Q: What does HISS give for a neutral C-on-Si antisite (site 5 of 12) in Si6C (space group R3m) (42-atom cell)?
A: The density of states within about 0.4 eV of the Fermi level is 0.012 states/eV per atom.

Task: estimate the HSE result for a neutral Co-on-Ru antisite in RuCo2AlC (space group P4/mmm) (30-atom cell).
Answer: density of states within about 0.4 eV of the Fermi level 0.191 states/eV per atom, spin polarisation near the Fermi level 16.90 %, net spin moment of the cell 15.51 μB and largest spin moment on one atom 1.510 μB

Q: What does r²SCAN give for a neutral Sc vacancy defect (v_Sc) (3-fold site) in Sc3C2Sb (space group P6_3/mmc) (36-atom cell)?
A: The density of states within about 0.4 eV of the Fermi level is 0.524 states/eV per atom.

Task: estimate the r²SCAN result for a neutral Ba vacancy (next to 11 Ba and 1 La) in Ba8La (space group I4/mmm) (27-atom cell).
Answer: density of states within about 0.4 eV of the Fermi level 1.828 states/eV per atom

Task: estimate the LDA result for ZrCuGa (space group Pnma).
Answer: density of states within about 0.4 eV of the Fermi level 0.696 states/eV per atom

Task: estimate the LDA result for Ba2Au3InGa4 (space group P-4m2).
Answer: density of states within about 0.4 eV of the Fermi level 0.502 states/eV per atom

Q: What does rVV10 give for a neutral S vacancy defect (v_S) (site 5 of 5) in HfTi4S10 (space group P-3m1) (45-atom cell)?
A: The density of states within about 0.4 eV of the Fermi level is 0.378 states/eV per atom.

Q: What does LDA give for Zr2Pt2TeS2Se5 (space group Pm)?
A: The density of states within about 0.4 eV of the Fermi level is 0.183 states/eV per atom.

Q: What does HISS give for CuTiGe (space group Pnma)?
A: The density of states within about 0.4 eV of the Fermi level is 0.396 states/eV per atom.

Q: What does GGA-PBEsol give for a Na-on-Nb substitution (Na_Nb) in NbPt2 (space group Immm) (1 in 9)?
A: The density of states within about 0.4 eV of the Fermi level is 0.593 states/eV per atom.

Q: What does GGA-PBEsol give for HfPd6In (space group P4/mmm)?
A: The density of states within about 0.4 eV of the Fermi level is 0.466 states/eV per atom.

Task: estimate the r2SCAN+rVV10 result for a neutral Hf-on-Pd antisite in HfFe4Pd (space group F-43m) (24-atom cell).
Answer: density of states within about 0.4 eV of the Fermi level 0.671 states/eV per atom, spin polarisation near the Fermi level -46.95 %, net spin moment of the cell 35.11 μB and largest spin moment on one atom 2.559 μB

Task: estimate the r²SCAN result for a Ga-on-Al substitution (Ga_Al) (site 9 of 9) in PtAgCuAl9 (space group P4mm) (1 in 36).
Answer: density of states within about 0.4 eV of the Fermi level 0.283 states/eV per atom

Q: What does GGA-PBEsol give for neutral antisite Mn on the Ti sublattice (Mn_Ti) in Ti4MnSe8 (space group I-4m2) (26-atom cell)?
A: The density of states within about 0.4 eV of the Fermi level is 0.545 states/eV per atom, the spin polarisation near the Fermi level is 1.07 %, the net spin moment of the cell is 11.18 μB and the largest spin moment on one atom is 3.963 μB.

Q: What does GGA-PBEsol give for an Al-on-Si substitution (Al_Si) (next to 3 C and 1 Ge) in SnSi3C2Ge2 (space group P3m1) (1 in 12)?
A: The density of states within about 0.4 eV of the Fermi level is 0.089 states/eV per atom.

Q: What does HSEsol give for a neutral In vacancy in BaPt4In (space group F-43m) (24-atom cell)?
A: The density of states within about 0.4 eV of the Fermi level is 0.318 states/eV per atom.

Q: What does SOGGA give for a Ta-on-vanadium substitution (Ta_V) (site 1 of 2) in ZrV2SnSe8 (space group P2/m) (1 in 4)?
A: The density of states within about 0.4 eV of the Fermi level is 0.535 states/eV per atom, the spin polarisation near the Fermi level is 49.19 %, the net spin moment of the cell is 3.607 μB and the largest spin moment on one atom is 1.607 μB.

Q: What does AM05 give for Ge substituting for Si in HfNi2Si2 (space group I4/mmm) (1 in 18)?
A: The density of states within about 0.4 eV of the Fermi level is 0.536 states/eV per atom.

Task: estimate the BEEF-vdW result for Mg3YCu8 (space group Cm).
Answer: density of states within about 0.4 eV of the Fermi level 0.456 states/eV per atom

Q: What does r²SCAN give for C substituting for N in ZrTa2N (space group P4/nmm) (1 in 8)?
A: The density of states within about 0.4 eV of the Fermi level is 0.606 states/eV per atom.

Task: estimate the BEEF-vdW result for Rh4NiZnIn2 (space group P4/mmm).
Answer: density of states within about 0.4 eV of the Fermi level 0.677 states/eV per atom, spin polarisation near the Fermi level -39.00 % and largest spin moment on one atom 0.907 μB

Q: What does optPBE-vdW give for Al substituting for Ge (6-fold site) in Ca3Mg4Ge4 (space group C2/m) (1 in 12)?
A: The density of states within about 0.4 eV of the Fermi level is 0.214 states/eV per atom.

Task: estimate the r²SCAN result for a Ni-on-Co substitution (Ni_Co) in CoSi4 (space group I4/mmm) (1 in 5).
Answer: density of states within about 0.4 eV of the Fermi level 0.275 states/eV per atom

Task: estimate the MS-B86bl result for WSn3S4Se4 (space group R3m).
Answer: density of states within about 0.4 eV of the Fermi level 0.414 states/eV per atom

Task: estimate the r2SCAN+D3(BJ) result for a Li-on-Cu substitution (Li_Cu) in CuAs2Se (space group P3m1) (1 in 9).
Answer: density of states within about 0.4 eV of the Fermi level 0.433 states/eV per atom

Q: What does r2SCAN+SOC give for Cd substituting for Zn in BaZn3P3 (space group Pm-3n) (1 in 12)?
A: The density of states within about 0.4 eV of the Fermi level is 0.180 states/eV per atom.

Task: estimate the HSE result for Mg2Hf2Pt3 (space group R3m).
Answer: density of states within about 0.4 eV of the Fermi level 0.192 states/eV per atom

Task: estimate the HSE result for Ag substituting for Rh (next to 8 Pt and 4 Rh) in Rh3Pt4Pd (space group C2/m) (1 in 12).
Answer: density of states within about 0.4 eV of the Fermi level 1.078 states/eV per atom

Task: estimate the GGA-PBEsol result for neutral antisite vanadium on the Ti sublattice (site 1 of 2) in Ti3VMn4 (space group P4/mmm) (32-atom cell) (remark: doubtful: the average over energy may be far from the value at the Fermi level itself, and can even change the other way).
Answer: density of states within about 0.4 eV of the Fermi level 0.919 states/eV per atom

Task: estimate the MGGAC result for a neutral Zr vacancy defect (v_Zr) in YZrZn4 (space group F-43m) (24-atom cell).
Answer: density of states within about 0.4 eV of the Fermi level 0.751 states/eV per atom

Q: What does SOGGA give for Hf4Zn5GaAl6 (space group Cm) (far pair) (remark: doubtful: the average over energy may be far from the value at the Fermi level itself, and can even change the other way)?
A: The density of states within about 0.4 eV of the Fermi level is 0.276 states/eV per atom.

Q: What does GGA-PBEsol give for a Li-on-Co substitution (Li_Co) in NaGdCoWO6 (space group P2_1) (1 in 4)?
A: The density of states within about 0.4 eV of the Fermi level is 0.310 states/eV per atom, the spin polarisation near the Fermi level is -81.72 %, the net spin moment of the cell is 38 μB and the largest spin moment on one atom is 6.867 μB.